Calculated properties

We ran r2SCAN on Si-site Cu at the commensurate tetragonal WSi₂(110)/TiN(111) heterointerface, Ti-terminated on the TiN side (substituting at the most open Si lattice site, areal density one solute per 0.71 nm², 4:9 cell matching, rotation angle 0.2°, TiN in-plane strains of 1.2% and 0.4%) (remark: not checked against measurements; an idealized interface, with no sites tried inside the TiN) and found that its E_seg relative to a substitutional site in bulk WSi₂ (negative if bound) is 0.19 eV.
We ran r2SCAN on an O atom (bonded to 2 Ga and 1 Zn; 3.39 Å from the defect) at interstitial H (charge -1; as a hydroxyl; nearest metals Zn at 2.5 Å, Zn at 2.6 Å, Zn at 3.0 Å, Ga at 3.0 Å and Zn at 3.2 Å) in amorphous Ga-Zn-O with Ga:Zn = 1:1 (remark: not checked against measurements; a learned potential made the glass; metals trap two of the electrons; without the cell's charged background, about 0.2 eV higher per unit of positive charge; with the core hole its sign may differ) and found that its initial-state O 1s core-level shift (CLS) from the mean O binding energy in the defect-free film is -0.24 eV and its change in the atom's initial-state O 1s binding energy on introducing the defect is 0.10 eV.
We ran r²SCAN+rVV10 on N₂H₄-adsorbed hydroxylated bixbyite In₂O₃ (111) surface, 3.4 bridging OH groups/nm² (0.56 intact molecules per nm²) and found that its closest bonding distance of adsorbate N to surface In is 2.41 Å, its smallest H-acceptor separation among adsorbate-donated N-H···O hydrogen bonds is 1.85 Å, its largest change in N-H bond length on adsorption is 0.021 Å and its largest N-N bond length change, adsorbed minus free molecule is 0.012 Å.
We ran r²SCAN+rVV10 on the reaction Al-O + HCl → Al-Cl + H-O of one molecule with one Al-O bond in amorphous phase of LaAlO₃ (attack on Al with 4 O ligands, at one bond of length 1.74 Å selected for a low TS, leaving O attached to 2 Al and 1 La at 114° and 139° relative to the bond) (remark: a learned potential made the glass; the molecule falls apart with no barrier; the attacked bond doesn't fully break) and found that its computed supercell band gap at Γ in the product state is 4.29 eV.